| crystal | symmetry | functional | onset of direct absorption at 1 per μm [eV] | calculated onset above band gap [eV] | onset of direct absorption at 10 per μm [eV] | direct absorption at 589 nm [per μm] | efficiency of an ideal solar cell 0.5 μm thick by direct absorption [%] |
|---|---|---|---|---|---|---|---|
| monoclinic CaInNbO5 (calcium indium niobium oxide) | C2/c | r²SCAN shifted to the HSE06 gap | 4.71 | 0.45 | 5.15 | 0.00 | 0.0 |
| monoclinic C12H12CaN2O8 | P21/c | r²SCAN+rVV10 shifted to the HSE06 gap | 3.93 | 0.04 | 3.95 | 0.00 | 0.1 |
| triclinic H4O6P2Sr | P-1 | r²SCAN+rVV10 shifted to the HSE06 gap | 8.52 | 0.10 | 8.69 | 0.00 | 0.0 |
| hexagonal KCaBiF6 (potassium calcium bismuth fluoride) | P-6 | r²SCAN shifted to the HSE06 gap+SOC | 5.79 | 0.09 | 5.90 | 0.00 | 0.0 |